{"compound": "Sr5Fe2MoO10", "space_group": "I4/mmm", "method": "PBE+U", "largest spin moment on one atom [μB]": 4.250}